Calculated properties

[r²SCAN] Ti4VGa5 [P4/mmm], (110) surface, 7.7 Å film: density of states within about 0.2 eV of the Fermi level = 0.896 states/eV per atom
[r²SCAN] TiWTa2C4(100) surface [I-4m2], 6.6 Å film: surface energy = 1.61 J/m²
[MS-PBEl] PbGa3Zn6Sr3Ge2 [Fmm2] (remark: doubtful: it includes the strain energy of another functional's geometry): energy of mixing from SrZn2GaGe and SrZn2GaPb in the I4mm structure = 1.736 meV/atom
[r2SCAN+rVV10+SOC] PtIrZr2Si2(100) surface [Pmn21], 3.9 Å film: work function = 4.31 eV
[r²SCAN] Cu2Pd5Sb(100) surface [I4/mmm], 10.1 Å film: surface energy = 1.48 J/m²
[HSEsol] Zn5Co2La, (010)-oriented film, about 7 Å thick (on the ordered crystal's own axes), with Cd for the outermost Zn: density of states within about 0.2 eV of the Fermi level = 0.452 states/eV per atom
[HSE] HgGeF6 [R-3], Cl substituting for F, 1 in 24: theoretical widest gap near the Fermi level = 3.983 eV, theoretical gap between filled and empty levels = 3.983 eV
[SevenNet-l3i5 (machine-learned potential)] Ga2WHf2 [P4/mbm]: volume = 17.9 Å³ per atom
[r²SCAN] ThPtAl [P-62m]: energy of formation = -1.16 eV per atom
[BEEF-vdW] Al3Co4Hf [P4/mmm], Zr dopant on a Hf site (Zr_Hf), 1 in 4: density of states within about 0.4 eV of the Fermi level = 0.521 states/eV per atom, spin polarisation near the Fermi level = 26.02 %, net spin moment of the cell = 4.598 μB, largest spin moment on one atom = 0.353 μB
[GGA-PBEsol] In4AuNi [P4/mmm], neutral In antisite on the Au site (In_Au), 24-atom cell, from the pure elements: defect formation energy = 1.18 eV
[GGA-PBEsol] Cu4ScMg [F-43m], neutral Sc antisite on the Mg site (Sc_Mg), 48-atom cell, from the pure elements: defect formation energy = 0.23 eV
[DD-PBE0] orthorhombic silicon disulfide [Ibam]: theoretical widest gap near the Fermi level = 4.622 eV, theoretical gap between filled and empty levels = 4.622 eV
[HSE] BiSn2Ag(001) surface [Cmcm], 4.3 Å film: density of states within about 0.2 eV of the Fermi level = 0.328 states/eV per atom
[LDA+U] PuSrO4 [R-3m] (remark: doubtful): density of states within about 0.4 eV of the Fermi level = 0.264 states/eV per atom, spin polarisation near the Fermi level = 93.66 %
[HSE12s] VCrRbCl6(11-20) surface [P312], 9.3 Å film (remark: doubtful: it includes the strain energy of another functional's geometry): surface energy = 0.37 J/m²